First-principles data

transition-state theory on HSE06-D3(BJ)//r²SCAN+rVV10 run on amorphous Al2O3 with 7.2 OH/nm², reaction O-H* + MoO2Cl2 → O-MoO2Cl* + HCl at a full inhibitor layer of phenol (bound by phenol + OH* → C6H5O* + H2O; 3.6 per nm²), 1.11 nm² slab cell, gas phase at 10 Pa (remark: not checked against measurements; an unconfirmed saddle; one patch of a glass that a learned potential made; the separated products may be too high; the slab has a lower form; with estimated vibrations) finished: log10(r_net / s⁻¹) per site at 250 °C, competing reactions neglected = -4.4, log10(r_net / s⁻¹) per site at 400 °C, competing reactions neglected = -3.7, log10(r_net / s⁻¹) per site at 550 °C, competing reactions neglected = -3.2
transition-state theory on ωB97M-V//r²SCAN+rVV10 run on amorphous SiO2 with 4.1 OH per nm², reaction MoOF4 → MoOF3* + F* at a full inhibitor layer of acetic acid (bound by AcOH + OH* → C2H3O2* + H2O; 3.4 per nm²), 1.45 nm² cell, gas at 10 Pa (remark: not checked against measurements; one patch of a glass that a learned potential made; the product can fall back, so it assumes a further step that takes 1 s; the slab has a lower form; with estimated vibrations) finished: log10(r_net / s⁻¹) per site at 250 °C, competing reactions neglected = -17.7, log10(r_net / s⁻¹) per site at 400 °C, competing reactions neglected = -16.8, log10(r_net / s⁻¹) per site at 550 °C, competing reactions neglected = -16.3
transition-state theory on optB88-vdW//r²SCAN+rVV10 run on bare Ru(0001) surface, reaction Ru(PhEt)(Et-chd) → Ru(PhEt)* + Et-chd* (Ru(PhEt)(Et-chd) = (1-ethyl-1,4-cyclohexadiene)(ethylbenzene)ruthenium) at a full inhibitor layer of (dimethylamino)trimethylsilane (bound by SiMe3(NMe2) → SiC5H14N* + ½ H2; 1.9 per nm²), 1.57 nm² slab cell, gas phase at 10 Pa (remark: not checked against measurements; a by-product's leaving isn't counted; a spectator ligand has slipped on or left its metal; from a constrained structure, not a true saddle; the inhibitors move aside, over an unknown barrier; with estimated vibrations) finished: log10(r_net / s⁻¹) per site at 150 °C, competing reactions neglected = -22.7, log10(r_net / s⁻¹) per site at 250 °C, competing reactions neglected = -18.4, log10(r_net / s⁻¹) per site at 350 °C, competing reactions neglected = -15.5
transition-state theory on r²SCAN+rVV10 run on amorphous Si3N4 with 4.3 NH2 and 4.3 NH per nm², reaction [C11H19O2]* + HfCp(NMe2)3 → NMe2* + [C11H19O2]Hf(C5H5)(NMe2)2 (HfCp(NMe2)3 = (cyclopentadienyl)tris(dimethylamido)hafnium) at a full inhibitor layer of 2,2,6,6-tetramethyl-3,5-heptanedione (enol) (bound by Hthd + NH2* → C11H19O2* + NH3; 1.7 per nm²), 1.16 nm² cell, gas at 10 Pa (remark: not checked against measurements; from a constrained structure, not a true saddle; its edge-sharing tetrahedra may be unusually reactive; one patch of a glass that a learned potential made; the final products' energy is unknown; the slab has a lower form; with estimated vibrations) finished: log10(r_net / s⁻¹) per site at 150 °C, competing reactions neglected = -86.5, log10(r_net / s⁻¹) per site at 250 °C, competing reactions neglected = -70.8, log10(r_net / s⁻¹) per site at 350 °C, competing reactions neglected = -60.1
transition-state theory on ωB97M-V//r²SCAN+rVV10 run on amorphous HfO2 with 6.7 OH/nm², reaction O-H* + HfCp(NMe2)3 → O-Hf(C5H5)(NMe2)2* + HNMe2 (HfCp(NMe2)3 = (cyclopentadienyl)tris(dimethylamido)hafnium) at a full inhibitor layer of butanoic acid (bound by nPrCOOH + OH* → C4H7O2* + H2O; 5.0 per nm²), less one molecule per cell,, 1.19 nm² slab cell, gas phase at 10 Pa (remark: not checked against measurements; a surface atom is drawn up, over an unknown barrier; an unconfirmed saddle; one patch of a glass that a learned potential made; with estimated vibrations) finished: log10(r_net / s⁻¹) per site at 150 °C, competing reactions neglected = -14.3, log10(r_net / s⁻¹) per site at 250 °C, competing reactions neglected = -12.5, log10(r_net / s⁻¹) per site at 350 °C, competing reactions neglected = -11.2
transition-state theory on r²SCAN+rVV10 run on bare W(110) surface, reaction MoCl5 → MoCl4* + Cl* at a full inhibitor layer of butylphosphonic acid (bound by BuPO3H2 → PC4H10O3* + ½ H2; 5.4 per nm²), 1.48 nm² slab cell, gas phase at 10 Pa (remark: not checked against measurements; a by-product's leaving isn't counted; a product has no bond to the surface, and might desorb; an unconfirmed saddle; each molecule is taken to wait as the bound ion; other bonds change too; the adsorbed precursor is ionized, so this holds only at about one per cell; the product can fall back, so it assumes a further step that takes 1 s; with estimated vibrations) finished: log10(r_net / s⁻¹) per site at 250 °C, competing reactions neglected = -5.2, log10(r_net / s⁻¹) per site at 400 °C, competing reactions neglected = -4.2, log10(r_net / s⁻¹) per site at 550 °C, competing reactions neglected = -4.6
transition-state theory on rev-vdW-DF2//r²SCAN+rVV10 run on TiN(100) (clean surface), reaction [C6H6N]* + Zr(NMe2)4 → NMe2* + [C6H6N]Zr(NMe2)3 (Zr(NMe2)4 = tetrakis(dimethylamido)zirconium) at a full inhibitor layer of aniline (bound by aniline → C6H6N* + ½ H2; 4.5 per nm²), 1.78 nm² slab cell, gas phase at 10 Pa (remark: not checked against measurements; from a constrained structure, not a true saddle; its electronic state is in doubt; the final products' energy is unknown; with estimated vibrations) finished: log10(r_net / s⁻¹) per site at 150 °C, competing reactions neglected = -53.3, log10(r_net / s⁻¹) per site at 250 °C, competing reactions neglected = -44.6, log10(r_net / s⁻¹) per site at 350 °C, competing reactions neglected = -38.6
transition-state theory on r²SCAN+rVV10 run on bare Cu(111) surface, reaction [C4H9O3P]H* + Ru(EtCp)2 → [C4H9O3P]Ru(EtCp)* + EtCpH (Ru(EtCp)2 = bis(ethylcyclopentadienyl)ruthenium) at a full inhibitor layer of butylphosphonic acid (bound by BuPO3H2 → PC4H10O3* + ½ H2; 5.4 per nm²), 1.48 nm² slab cell, gas phase at 10 Pa (remark: not checked against measurements; from a constrained structure, not a true saddle; the final products' energy is unknown; with estimated vibrations) finished: log10(r_net / s⁻¹) per site at 150 °C, competing reactions neglected = -75.7, log10(r_net / s⁻¹) per site at 250 °C, competing reactions neglected = -61.3, log10(r_net / s⁻¹) per site at 350 °C, competing reactions neglected = -51.5